Simulation summary

When GaYCO (#166) ([1-100] axis strained uniaxially by -3%) is calculated with rev-vdW-DF2, the computed band gap is 0.64 eV.